Calculated properties

Calculations on the reaction Ru(dmbd)(CO)3* → Ru(dmbd)(CO)2* + CO* on Al/Ru-terminated RuAl(110) (dmbd: 2,3-dimethylbutadiene) with rev-vdW-DF2 yield a breaking Ru-C bond distance at the TS of 2.44 Å, a ν‡ (magnitude of the imaginary frequency, fixed slab) of 154 1/cm, a Bader charge on the adsorbate in the transition state (net) of -1.95 e and a ZPVE correction to the forward barrier height of -0.02 eV.

Calculations on the reaction Ru(Me-amd)2(CO)2* → Ru(Me-amd)2(CO)* + CO* on Ru(10-15) precovered with 1.8 Me-amd per nm² (1.69 nm² cell, Me-amd: N,N'-dimethylacetamidinate) with rev-vdW-DF2 yield a breaking Ru-C bond distance at the TS of 3.17 Å, a ν‡ (magnitude of the imaginary frequency, fixed slab) of 136 1/cm, a Bader charge on the adsorbate in the transition state (net) of -1.37 e and a ZPVE correction to the forward barrier height of -0.06 eV.